Simulation summary

1. Y₃Ir₂NiAl₃ (space group P31m, trigonal), neutral Y vacancy, periodic cell with 27 atoms: r2SCAN mean outward NN displacement Δr around the defect -0.045 angstrom, maximum displacement of a host atom from its unrelaxed position 0.113 angstrom
2. Bi₂Sb₄Se₃Te₆ (space group P3m1, trigonal), neutral Sb vacancy (site 2 of 4), periodic cell with 45 atoms: r2SCAN+D3(BJ) mean outward NN displacement Δr around the defect 0.132 angstrom, maximum displacement of a host atom from its unrelaxed position 0.332 angstrom